Simulation summary

amorphous In-Ga-Zn oxide (In:Ga:Zn = 2:3:1), Ga atom (bonded to 4 O at 1.82 to 1.90 Å), defect-free, quenched sample 5 | r2SCAN with semicore states (remark: such values missed their lab check; a learned potential made the glass) | nuclear quadrupole coupling constant C_Q of ⁷¹Ga 17.6 MHz